First-principles data

Gd on Bi's site in BiSbTe3 (space group P2/m) (an ordered alloy, with the pure elements as reservoirs) was studied in rev-vdW-DF2 with HSE06 band edges (remark: an unsure finite-size correction; the guest's 4f shell is frozen; not checked against measurements), where its defect formation energy with EF halfway between the VBM and CBM equals -2.75 eV and its favoured charge state with the Fermi energy at the middle of the band gap equals 0.00 e.

A Ca-for-Bi substitution in α-dibismuth tritelluride (using elemental reference phases for the atomic chemical potentials) was studied in rev-vdW-DF2 with HSE06 band edges (remark: not checked against measurements), where its defect formation energy with EF halfway between the VBM and CBM equals -2.43 eV and its favoured charge state with the Fermi energy at the middle of the band gap equals -1 e.

Within rev-vdW-DF2 with HSE06 band edges, a Cd-for-Ga substitution in luzonite Ga₀.₇₅Al₀.₂₅As (space group No. 215) (chemically ordered alloy, elemental reservoirs (Δμi = 0 for all species)) (remark: not checked against measurements) is found to have a defect formation energy with EF halfway between the VBM and CBM of 0.88 eV and a favoured charge state with the Fermi energy at the middle of the band gap of -1 e.

P on Ga's site in Ga7AlAs8 (space group F-43m) (an ordered alloy, on the 4a site with 4 As neighbours at a mean 2.46 Å, with the pure elements as reservoirs) was studied in rev-vdW-DF2 with HSE06 band edges (remark: not checked against measurements), where its defect formation energy with EF halfway between the VBM and CBM equals 2.28 eV and its favoured charge state with the Fermi energy at the middle of the band gap equals 1 e.

A Fe interstitial in magnesium aluminium oxide spinel (space group No. 227) (using elemental reference phases for the atomic chemical potentials) was studied in rev-vdW-DF2 with HSE06 band edges (remark: a lower state may be missing; not checked against measurements), where its defect formation energy with EF halfway between the VBM and CBM equals 5.18 eV and its favoured charge state with the Fermi energy at the middle of the band gap equals 2 e.

Within r2SCAN with HSE06 band edges, a Mo-for-In substitution in ordered In₀.₂₅Al₀.₇₅P (space group No. 215) (chemically ordered alloy, elemental reservoirs (Δμi = 0 for all species)) (remark: not checked against measurements) is found to have a defect formation energy with EF halfway between the VBM and CBM of 2.05 eV and a favoured charge state with the Fermi energy at the middle of the band gap of 1 e.

Within HSE06, a Nb-for-Al substitution in ordered Ga₀.₇₅Al₀.₂₅P (space group No. 215) (chemically ordered alloy, elemental reservoirs (Δμi = 0 for all species)) (remark: a hybrid suits this metal reservoir poorly; not checked against measurements) is found to have a defect formation energy with EF halfway between the VBM and CBM of 2.01 eV, a favoured charge state with the Fermi energy at the middle of the band gap of 0.00 e, an E_f(q = +2, EF = E_VBM) of 1.23 eV, an E_f(q = +1, EF = E_VBM) of 1.34 eV, an E_f(q = 0, EF = E_VBM) of 2.01 eV and an E_f(q = -1, EF = E_VBM) of 4.25 eV.

Rh on Ga's site in zinc-blende GaP (space group F-43m) (in the growth that favours it most, with chemical potentials relative to the elements of -1.01 eV for Rh and -0.45 eV for Ga) was studied in r2SCAN with HSE06 band edges (remark: not checked against measurements), where its defect formation energy with EF halfway between the VBM and CBM equals 2.13 eV.

Within r2SCAN+rVV10 with HSE06 band edges, a Nb-for-Mg substitution in ordered Mg₀.₅Zn₀.₅Se (space group No. 115) (chemically ordered alloy, elemental reservoirs (Δμi = 0 for all species)) (remark: not checked against measurements) is found to have a defect formation energy with EF halfway between the VBM and CBM of 2.62 eV and a favoured charge state with the Fermi energy at the middle of the band gap of 1 e.

Within HSE06, a F interstitial in ordered AlSb₀.₁₂₅As₀.₈₇₅ (space group No. 216) (chemically ordered alloy, elemental reservoirs (Δμi = 0 for all species)) (remark: a lower state may be missing; not checked against measurements) is found to have a defect formation energy with EF halfway between the VBM and CBM of -3.09 eV, a favoured charge state with the Fermi energy at the middle of the band gap of -1 e, an E_f(q = +1, EF = E_VBM) of -2.69 eV, an E_f(q = 0, EF = E_VBM) of -2.53 eV and an E_f(q = -1, EF = E_VBM) of -2.26 eV.

Within rev-vdW-DF2 with HSE06 band edges, a K-for-Zn substitution in ZnTe (zinc telluride) (space group No. 216) (using elemental reference phases for the atomic chemical potentials) (remark: not converged with the cell's size; not checked against measurements) is found to have a defect formation energy with EF halfway between the VBM and CBM of 0.62 eV and a favoured charge state with the Fermi energy at the middle of the band gap of -1 e.

Within HSE06, an Y-for-Mg substitution in ordered Mg₀.₇₅Cd₀.₂₅Te (space group No. 215) (chemically ordered alloy, elemental reservoirs (Δμi = 0 for all species)) (remark: a hybrid suits this metal reservoir poorly; not checked against measurements) is found to have a defect formation energy with EF halfway between the VBM and CBM of -0.71 eV, a favoured charge state with the Fermi energy at the middle of the band gap of 1 e, an E_f(q = +1, EF = E_VBM) of -2.09 eV and an E_f(q = -1, EF = E_VBM) of 2.98 eV.

Within rev-vdW-DF2 with HSE06 band edges, an Al interstitial in alpha-germanium(II) telluride (space group No. 160) (using elemental reference phases for the atomic chemical potentials) (remark: a lower state may be missing; the guest may have taken a host atom's site; not checked against measurements) is found to have a defect formation energy with EF halfway between the VBM and CBM of 1.24 eV and a favoured charge state with the Fermi energy at the middle of the band gap of -1 e.

Within r2SCAN+rVV10 with HSE06 band edges, a Cr interstitial in monoclinic diarsenic triselenide (growth conditions chosen to minimise the dopant's formation energy, Cr chemical potential -1.8 eV referenced to the element) (remark: a lower state may be missing; not checked against measurements) is found to have a defect formation energy with EF halfway between the VBM and CBM of 1.88 eV.

A Ce-for-Mo substitution in 2H-molybdenum(IV) selenide (space group No. 194) (using elemental reference phases for the atomic chemical potentials) was studied in r2SCAN+rVV10 with HSE06 band edges (remark: not checked against measurements), where its defect formation energy with EF halfway between the VBM and CBM equals -0.12 eV and its favoured charge state with the Fermi energy at the middle of the band gap equals -1 e.

Interstitial Mn in HfZrO4 (space group P-1) (an ordered alloy, with the pure elements as reservoirs) was studied in r2SCAN with HSE06 band edges (remark: a lower state may be missing; not checked against measurements), where its defect formation energy with EF halfway between the VBM and CBM equals 0.67 eV and its favoured charge state with the Fermi energy at the middle of the band gap equals 2 e.